First-principles data

## amorphous HfO2 film surface carrying 6.7 fluorine atoms per nm², reaction Hf* + F* + H(Me2amd)(g) → Hf(Me2amd)* + HF(g) (Me2amd = N,N'-dimethylacetamidinate) at a top Hf atom (originally bonded to 5 F and 1 O), periodic surface cell, 1.19 nm² in area
r2SCAN+rVV10 results
remark: not checked against measurements; one patch of a glass that a learned potential made; the surface is metastable, as it has a lower form
reaction energy of the ligand's uptake: 0.06 eV

## NiCl2(10-14), reaction Ni(CH3)* + Cl* + CH4(g) → Ni(CH3)2* + HCl(g) at a top Ni atom (originally bonded to 5 Cl), 1.44 nm² cell
HSE06-D3(BJ)//r2SCAN+rVV10 results
remark: not checked against measurements; another spin state is close in energy; includes a rearrangement of the surface
reaction energy of the ligand's uptake: 2.50 eV

## amorphous Al2O3 film surface carrying 7.2 fluorine atoms per nm², reaction Al* + F* + C2H6(g) → Al(C2H5)* + HF(g) at a top Al atom (originally bonded to 2 O and 2 F), periodic surface cell, 1.11 nm² in area
rev-vdW-DF2//r2SCAN+rVV10 results
remark: not checked against measurements; one patch of a glass that a learned potential made; the surface is metastable, as it has a lower form
reaction energy of the ligand's uptake: 1.84 eV

## fluorinated anatase TiO2(101) at 10.3 F/nm², reaction Ti(acac)3* + F* + Hacac(g) → Ti(acac)4* + HF(g) at a top Ti atom (originally bonded to 4 O and 2 F), periodic surface cell, 1.16 nm² in area
RPBE//r2SCAN+rVV10 results
remark: not checked against measurements; a state may be metastable; crowded by its periodic images
reaction energy of the ligand's uptake: 0.99 eV

## five-coordinate site of α-AlF3(01-12), reaction Al* + F* + HNMe2(g) → Al(NMe2)* + HF(g) at a top Al atom (originally bonded to 5 F), periodic surface cell, 1.92 nm² in area
rev-vdW-DF2//r2SCAN+rVV10 results
remark: not checked against measurements; a state may be metastable
reaction energy of the ligand's uptake: 1.16 eV

## ScF3(100) (6-fold coordinated site), reaction ScCl2* + F* + HCl(g) → ScCl3* + HF(g) at a top Sc atom (originally bonded to 6 F), periodic surface cell, 1.62 nm² in area
RPBE//r2SCAN+rVV10 results
remark: not checked against measurements; a state may be metastable
reaction energy of the ligand's uptake: 0.86 eV

## β-ZrF4(-111), reaction Zr* + F* + Sn(acac)2(g) → Zr(acac)* + SnF(acac)(g) at a top Zr atom (originally bonded to 6 F), 1.80 nm² cell
HSE06-D3(BJ)//r2SCAN+rVV10 results
remark: not checked against measurements
reaction energy of the ligand's uptake: -0.65 eV

## HfF4 (amorphous), reaction Hf(NMe2)* + F* + Ga(NMe2)3(g) → Hf(NMe2)2* + GaF(NMe2)2(g) at a top Hf atom (originally bonded to 6 F), periodic surface cell, 1.39 nm² in area
rev-vdW-DF2//r2SCAN+rVV10 results
remark: not checked against measurements; one site of one small amorphous model
reaction energy of the ligand's uptake: 0.46 eV

## (001) surface of SnF4, reaction Sn* + pyridine(g) → Sn(py)* (py = pyridine) at a top Sn atom (originally bonded to 6 F), periodic surface cell, 1.65 nm² in area
HSE06-D3(BJ)//r2SCAN+rVV10 results
remark: not checked against measurements
reaction energy of the ligand's uptake: -1.67 eV

## bare wurtzite ZnO(10-10), reaction Zn* + CF3COOH(g) → Zn(CF3COO)* + H* (on O) at a top Zn atom (originally bonded to 3 O), 1.34 nm² cell
rev-vdW-DF2//r2SCAN+rVV10 results
remark: not checked against measurements
reaction energy of the ligand's uptake: -2.20 eV

## (110) surface of MgF2, reaction Mg(HCOO)* + F* + HCOOH(g) → Mg(HCOO)2* + HF(g) at a top Mg atom (originally bonded to 5 F), periodic surface cell, 1.58 nm² in area
RPBE//r2SCAN+rVV10 results
remark: not checked against measurements; a state may be metastable
reaction energy of the ligand's uptake: 0.84 eV

## LiF(100), reaction Li* + F* + CH4(g) → Li(CH3)* + HF(g) at a top Li atom (originally bonded to 5 F), 1.18 nm² cell
r2SCAN+rVV10 results
remark: not checked against measurements
reaction energy of the ligand's uptake: 3.65 eV

## fluorinated monoclinic ZrO2(-111), with 18.0 F per nm², reaction Zr* + TMEDA(g) → Zr(TMEDA)* (TMEDA = tetramethylethylenediamine) at a top Zr atom (originally bonded to already come out onto the surface, 6.4 Å from its site, and has 6 F), in a rebuilt form of the surface, 1.33 nm² cell
r2SCAN+rVV10 results
remark: not checked against measurements; the surface has many rebuilt forms, and lower ones may exist; the surface is metastable, as it has a lower form
reaction energy of the ligand's uptake: -2.77 eV

## fluorinated monoclinic ZrO2(-111), with 18.0 F per nm², reaction Zr(acac)2* + F* + Hacac(g) → Zr(acac)3* + HF(g) at a top Zr atom (originally bonded to already come out onto the surface, 6.4 Å from its site, and has 6 F), in a rebuilt form of the surface, 1.33 nm² cell
ωB97M-V//r2SCAN+rVV10 results
remark: not checked against measurements; crowded by its periodic images; includes a rearrangement of the surface; the surface has many rebuilt forms, and lower ones may exist; the surface is metastable, as it has a lower form
reaction energy of the ligand's uptake: -0.13 eV

## (001) surface of CuCl2, reaction Cu(acac)* + Cl* + Hacac(g) → Cu(acac)2* + HCl(g) at a top Cu atom (originally bonded to 4 Cl), periodic surface cell, 1.67 nm² in area
r2SCAN+rVV10 results
remark: not checked against measurements; a lower magnetic state may exist; a state is an ion pair, not a neutral adsorbed molecule; a state may be metastable; an electron also moves, which the equation doesn't show; its electronic state is in doubt
reaction energy of the ligand's uptake: 0.41 eV

## HfF4(100) surface with one added formula unit of HfF4, reaction Hf(acac)3* + F* + Hacac(g) → Hf(acac)4* + HF(g) at the added Hf atom (originally bonded to 6 F), periodic surface cell, 1.52 nm² in area
RPBE//r2SCAN+rVV10 results
remark: not checked against measurements; a state may be metastable; crowded by its periodic images
reaction energy of the ligand's uptake: 1.30 eV

## (010) surface of YF3, reaction YCl2* + F* + HCl(g) → YCl3* + HF(g) at a top Y atom (originally bonded to 8 F), periodic surface cell, 1.66 nm² in area
rev-vdW-DF2//r2SCAN+rVV10 results
remark: not checked against measurements
reaction energy of the ligand's uptake: 0.19 eV

## fluorinated β-Ga2O3(010), θ(F) = 11.6 nm⁻², reaction Ga(OH)* + F* + H2O(g) → Ga(OH)2* + HF(g) at a top Ga atom (originally bonded to 3 F and 2 O), periodic surface cell, 1.37 nm² in area
rev-vdW-DF2//r2SCAN+rVV10 results
remark: not checked against measurements; the surface is metastable, as it has a lower form
reaction energy of the ligand's uptake: -0.08 eV

## fluorinated (111)-oriented slab of bixbyite In2O3 with 3.4 × 10¹⁴ fluorine atoms per cm², reaction In* + F* + H2(g) → InH* + HF(g) at a top In atom (originally bonded to 3 O and 3 F), periodic surface cell, 1.78 nm² in area
r2SCAN+rVV10 results
remark: not checked against measurements; a state may be metastable
reaction energy of the ligand's uptake: 1.66 eV

## AlOF (amorphous), reaction Al(Me2amd)* + F* + H(Me2amd)(g) → Al(Me2amd)2* + HF(g) (Me2amd = N,N'-dimethylacetamidinate) at a top Al atom (originally bonded to 4 F and 2 O), after surface restructuring, in a cell of 1.39 nm²
r2SCAN+rVV10 results
remark: not checked against measurements; a state may be metastable; one site of one small amorphous model
reaction energy of the ligand's uptake: 1.51 eV